{"compound": "AgAuCl4", "space_group": "I4/mcm", "method": "r²SCAN+rVV10", "crystallographic density Dx [g cm⁻³]": 5.37, "E_hull (compound itself excluded from the hull) [meV/atom]": 22, "atomisation energy per atom [eV/atom]": 2.59}
{"compound": "NaMgAlF6", "space_group": "Imma", "method": "DFT (r2SCAN)", "remark": "without LO-TO splitting", "highest-frequency Γ mode without LO–TO splitting [cm-1]": 655}
{"compound": "LaTi2O5F", "space_group": "P1", "method": "DFT-PBEsol", "formation energy per atom [eV/atom]": -3.38}
{"compound": "trigonal Tl5O2", "space_group": "P-3m1", "method": "DFT (r2SCAN)", "width of the hyperbolic energy window [eV]": 0.13, "chroma in the L*a*b* color space": 7, "lightness index L*": 67, "a*": -7, "b* (yellowness/blueness)": 0.00, "lowest of the three principal plasma energies [eV]": 2.22}